Computed values

MnTiO4 [Pmmm]; r²SCAN+U; magnetic moment per atom 0.00 μB per atom
Mg4Ni2U2O11 [I4/mmm]; r²SCAN+U; magnetic moment per atom 0.00 μB per atom